{"compound": "Rh2PtNi", "space_group": "P4/mmm", "system": "iron-on-platinum substitution (Fe(Pt)), 1 in 8", "method": "DFT-r2SCAN", "remark": "doubtful: the average over energy may be far from the value at the Fermi level itself, and can even change the other way", "spin polarisation of the electronic states near the Fermi level [%]": -29.61}